Computed values

Within LAK on r2SCAN geometries, a Zn atom (bonded to 4 O; 3.87 Å from the defect) at interstitial H (charge -1; as a hydroxyl; nearest metals Zn at 2.3 Å, Zn at 2.3 Å, Zn at 2.4 Å, Zn at 2.4 Å and Zn at 2.5 Å) in amorphous Ga-Zn oxide (Ga:Zn = 1:5) (remark: such values missed their lab check; a learned potential made the glass; it may ionize in a larger cell; metals trap two of the electrons, and in HSE06 such forms are almost never as stable as charge +1; includes a lasting rearrangement of the glass) is found to have an electric quadrupole interaction constant C_Q(⁶⁷Zn) of 31.0 MHz.
A Zn atom (bonded to 3 O; to 4 O without the defect; 2.07 Å from the defect) at an O vacancy (charge +2; the missing O was bonded to 3 Zn; nearest metals Zn at 2.1 Å, Zn at 2.2 Å, Zn at 2.8 Å, Zn at 2.8 Å and Zn at 3.2 Å) in amorphous InZnO_x (In/Zn = 1/2) was studied in LAK on r2SCAN geometries (remark: such values missed their lab check; a learned potential made the glass), where its electric quadrupole interaction constant C_Q(⁶⁷Zn) equals 53.0 MHz.